Calculated properties

- a free-standing (100) film of 8 cation layers cut from tetragonal (P42/nmc) ZrO2, indexed on a 3.6 × 3.6 × 5.2 Å cell, at +1.5% biaxial strain, bare: r2SCAN+rVV10 (remark: not checked against measurements; it may have no barrier to the lower form; only metastable) ⟨d_M–O⟩ for surface μ_2-O 2.06 Å, ⟨q_Bader⟩ of surface O_2c -1.27 e, ⟨d_M–O⟩ for surface μ_3-O 2.16 Å, ⟨q_Bader⟩ of surface O_3c -1.31 e